At the harmonic transition-state theory on rev-vdW-DF2 level, cyclo[CCHCH2CH(O)CHCH]_ad + O_ad → cyclo[CCHCHCH(O)CHCH]_ad + OH_ad on the (10-15) surface of Ru (remark: this method missed its lab check on barriers) shows a 200 °C forward rate constant per site at unit coverages, log10(k/s⁻¹) of -3.5, a 300 °C forward rate constant per site at unit coverages, log10(k/s⁻¹) of -0.6, a 400 °C forward rate constant per site at unit coverages, log10(k/s⁻¹) of 1.5 and a log10 of the reverse rate constant in s⁻¹ at 300 °C, per site at unit coverages of -2.7.

At the harmonic transition-state theory on r²SCAN+rVV10//rev-vdW-DF2 level, the reaction CH2CCHCCH* + O* → CHCCHCCH* + OH* on Mo(321) (remark: the same calculation in rev-vdW-DF2 missed its lab check on barriers) shows a 200 °C forward rate constant per site at unit coverages, log10(k/s⁻¹) of 2.6, a 300 °C forward rate constant per site at unit coverages, log10(k/s⁻¹) of 4.3, a 400 °C forward rate constant per site at unit coverages, log10(k/s⁻¹) of 5.5 and a log10 of the reverse rate constant in s⁻¹ at 300 °C, per site at unit coverages of 6.3.